DFT results

Calculations on the point defect Co_Pt in FeNi₉Pt₂ in #123 (1 in 8) with DFT (PBEsol) yield a substitution energy of 0.36 eV.
With DFT (r2SCAN), we obtain for the (100) surface of In3Al2P2As3 in Imm2 (4.1 Å film) an ionization potential of 5.49 eV.
Calculations on Zn substituting for In (site 2 of 5) in NiAg8In5 in Amm2 (20% Zn) with DFT (PBEsol) yield a density of states within about 0.4 eV of the Fermi level of 0.329 states/eV per atom.
With DFT (r2SCAN), we obtain for Fe₆Ge₄Mg in #166 a lattice constant a of 5.094 Å, a lattice constant c of 20.05 Å, a density of 7.184 g/cm³, a mean distance to the nearest neighbour of 2.509 Å and a shortest distance between two atoms of 2.486 Å.